Calculated properties

BEEF-vdW on rescaled rev-vdW-DF2 geometries gives Pt in place of one Si atom 2.7 Å below the Si-terminated hexagonal MoSi2(10-11) surface (remark: the same calculation in rev-vdW-DF2 missed its lab check on pure metals) a ΔE$_{sub}$ (Pt from Pt(s), Si to Si(s)) of 1.02 eV and a segregation energy relative to the equivalent site 4.5 Å below the surface (negative if this site is favored) of -0.40 eV.
RPBE on r2SCAN geometries predicts that Ag on W's site in amorphous Ta40W35Si25 (mean over sites) (remark: not checked against measurements; a learned potential made the glass; only 2 sites gave a value) has an E$_f$ of the substitutional defect relative to bulk Ag and bulk W of 1.11 eV.
rev-vdW-DF2 predicts that substitutional Si at the Al site 2.1 Å below the Al/Ru-terminated RuAl(110) surface (remark: this method missed its lab check on pure metals) has a ΔE$_{sub}$ (Si from Si(s), Al to Al(s)) of -0.36 eV and a segregation energy relative to the equivalent site 4.2 Å below the surface (negative if this site is favored) of 0.00 eV.
BEEF-vdW on rescaled rev-vdW-DF2 geometries predicts that Cl in place of one Si atom 1.9 Å below the Si-terminated PtSi(011) surface (axes b < a < c) (remark: the same calculation in rev-vdW-DF2 missed its lab check on pure metals; metastable, as a structure with a displaced host atom lies over 1 eV lower) has a substitution energy ΔE$_{sub}$ (Cl source: HCl gas minus 0.5 H$_2$, Si sink: solid Si) of 3.30 eV and a segregation energy relative to the equivalent site 5.1 Å below the surface (negative if this site is favored) of 0.31 eV.
BEEF-vdW on rescaled rev-vdW-DF2 geometries gives Pt in place of one Ni atom 0.5 Å below the Ni/Si-terminated NiSi(111) surface (axes b < a < c) (remark: the same calculation in rev-vdW-DF2 missed its lab check on pure metals) a Pt_Ni defect formation energy (μ_Pt from solid Pt, μ_Ni from ferromagnetic bulk Ni) of -0.48 eV and a segregation energy relative to the equivalent site 4.0 Å below the surface (negative if this site is favored) of -0.35 eV.
BEEF-vdW on rescaled rev-vdW-DF2 geometries predicts that S-doped Cu(110) (one substitutional dopant, site 2.5 Å below the surface) (remark: the same calculation in rev-vdW-DF2 missed its lab check on pure metals) has an energy to replace one copper atom with sulfur, using gaseous H$_2$S minus H$_2$ as the source and solid copper as the sink of 0.71 eV and a segregation energy relative to the equivalent site 3.7 Å below the surface (negative if this site is favored) of -0.05 eV.
RPBE on rescaled rev-vdW-DF2 geometries gives Ge substituting for one Ti atom at a depth of 4.7 Å in Si-terminated C54 TiSi$_2$(111) (axes chosen so that a < b < c) (remark: the same calculation in rev-vdW-DF2 missed its lab check on pure metals; the clean surface is partly reconstructed) a ΔE$_{sub}$ (Ge from Ge(s), Ti to Ti(s)) of 4.20 eV.
r2SCAN+rVV10 on rescaled rev-vdW-DF2 geometries gives Ta in place of one Mo atom 3.0 Å below the Mo(100) surface (remark: the same calculation in rev-vdW-DF2 missed its lab check on pure metals) a ΔE$_{sub}$ (Ta from Ta(s), Mo to Mo(s)) of -0.56 eV and a segregation energy relative to the equivalent site 4.6 Å below the surface (negative if this site is favored) of -0.20 eV.
rev-vdW-DF2 predicts that Al/Sc-terminated Al$_3$Sc(111) with one Sc atom 4.9 Å below the surface replaced by H (H sits at the side of the vacancy, whose formation is included) (remark: this method missed its lab check on pure metals) has a substitution energy (H taken from gaseous ½ H2, Sc returned to solid Sc) of 2.86 eV.
RPBE on rescaled rev-vdW-DF2 geometries predicts that substitutional F at the Co site 4.3 Å below the Co/Si-terminated CoSi(100) surface (remark: the same calculation in rev-vdW-DF2 missed its lab check on pure metals; the clean slab may be magnetic) has an E$_{sub}$ (F from HF(g) − ½ H$_2$(g), Co to FM bulk Co) of 4.15 eV.
RPBE on rescaled rev-vdW-DF2 geometries predicts that tantalum incorporated at one Si lattice site 1.9 Å beneath the NbSi$_2$(10$\bar{1}$2) surface (Si-terminated) (remark: the same calculation in rev-vdW-DF2 missed its lab check on pure metals) has a ΔE$_{sub}$ (Ta from Ta(s), Si to Si(s)) of 1.63 eV and a segregation energy relative to the equivalent site 4.1 Å below the surface (negative if this site is favored) of -0.14 eV.
RPBE on rescaled rev-vdW-DF2 geometries predicts that one tantalum atom incorporated on the molybdenum sublattice of Mo$_3$Si at 2.4 Å below the silicon-terminated (110) face (remark: the same calculation in rev-vdW-DF2 missed its lab check on pure metals) has a ΔE$_{sub}$ (Ta from Ta(s), Mo to Mo(s)) of -0.07 eV and a segregation energy relative to the equivalent site 4.1 Å below the surface (negative if this site is favored) of 0.08 eV.
BEEF-vdW on rescaled rev-vdW-DF2 geometries predicts that Ga in place of one Ru atom 2.2 Å below the Ru/Si-terminated CsCl-type RuSi(110) surface (remark: the same calculation in rev-vdW-DF2 missed its lab check on pure metals) has a reaction energy of Ga-for-Ru substitution by GaH$_3$ gas, with 3/2 H$_2$(g) and solid Ru as by-products of 1.12 eV and a segregation energy relative to the equivalent site 4.2 Å below the surface (negative if this site is favored) of -0.82 eV.
BEEF-vdW on rescaled rev-vdW-DF2 geometries gives Al in place of one Ni atom 4.4 Å below the Ni-terminated δ-Ni2Si(100) surface (axes b < a < c) (remark: the same calculation in rev-vdW-DF2 missed its lab check on pure metals; the clean slab may be magnetic) an Al_Ni defect formation energy (μ_Al from solid Al, μ_Ni from ferromagnetic bulk Ni) of 0.62 eV.
RPBE on rescaled rev-vdW-DF2 geometries predicts that a substitutional Ta atom in the topmost atomic layer of the stepped Ir(211) surface (remark: the same calculation in rev-vdW-DF2 missed its lab check on pure metals) has a ΔE$_{sub}$ (Ta from Ta(s), Ir to Ir(s)) of -1.56 eV and a segregation energy relative to the equivalent site 4.6 Å below the surface (negative if this site is favored) of 0.40 eV.
RPBE on r2SCAN geometries predicts that Rh_W in a-Ta$_{40}$W$_{35}$Si$_{25}$ (site average) (remark: not checked against measurements; a learned potential made the glass; only 2 sites gave a value) has an E$_f$ of the substitutional defect relative to bulk Rh and bulk W of -1.11 eV.